* Bi₂GeO₅ (space group Cmc2₁), biaxially strained by +2% in the (100) plane: PET-OMAD-S (machine-learned potential) strain energy Es 3.542 meV atom⁻¹, half-trace of the in-plane stress tensor (compression negative) 1.895 GPa
* orthorhombic SiS2 (space group Ibam), +2% uniaxial strain along [001]: rev-vdW-DF2 (remark: doubtful: it relaxed to a cell whose proportions differ from the given one's by over 8%) strain energy Es 3.537 meV atom⁻¹, uniaxial tensile stress (negative in compression) 2.515 GPa
* Ta₄InGa intermetallic (space group C2/m), biaxially strained by +1% in the (001) plane: CHGNet 0.3.0 (machine-learned potential) (remark: doubtful: it relaxed to a cell whose proportions differ from the given one's by over 8%) strain energy Es 1.010 meV atom⁻¹, half-trace of the in-plane stress tensor (compression negative) 0.871 GPa
* Fe₂Co₉Pd intermetallic (space group P3m1), under uniaxial strain of +2% in the [0001] direction: EAM (force field) strain energy Es 3.451 meV atom⁻¹, uniaxial tensile stress (negative in compression) 4.746 GPa
* Ti₂InAl intermetallic (space group P4/mmm), biaxially strained by +0.8% in the (100) plane: MACE-MPA-0 (machine-learned potential) strain energy Es 1.523 meV atom⁻¹, half-trace of the in-plane stress tensor (compression negative) 1.718 GPa
* W₇Co₆ intermetallic (space group R-3m), biaxially strained by -1.2% in the (10-10) plane: PET-OMAD-S (machine-learned potential) strain energy Es 5.963 meV atom⁻¹, half-trace of the in-plane stress tensor (compression negative) -6.358 GPa
* GePt₆Si₂ (space group Fmmm), biaxially strained by +0.8% in the (001) plane: PET-OMAD-S (machine-learned potential) strain energy Es 1.981 meV atom⁻¹, half-trace of the in-plane stress tensor (compression negative) 2.591 GPa
* PtLi₇ intermetallic (space group Fm-3m), biaxially strained by +3% in the (001) plane, cell otherwise fixed: DFT-r2SCAN strain energy Es 4.202 meV atom⁻¹
* Fe5CoNi (space group Cm), -3% biaxial strain in the (100) plane: MEAM (force field) strain energy Es 9.758 meV atom⁻¹, half-trace of the in-plane stress tensor (compression negative) -2.700 GPa
* corundum-type O₃V₂, biaxially strained by +0.5% in the (11-20) plane: MACE-MPA-0 (machine-learned potential) strain energy Es 0.396 meV atom⁻¹, half-trace of the in-plane stress tensor (compression negative) 1.217 GPa
* AlGeO₆Ta (space group P4₂nm), under uniaxial strain of +1% in the [001] direction: PET-OMat-S+D3(BJ) (machine-learned potential) strain energy Es 1.224 meV atom⁻¹, uniaxial tensile stress (negative in compression) 3.811 GPa
* CoSn₄ intermetallic (space group P4/nbm), biaxially strained by -0.5% in the (001) plane: DFT-r2SCAN strain energy Es 0.676 meV atom⁻¹, half-trace of the in-plane stress tensor (compression negative) -0.964 GPa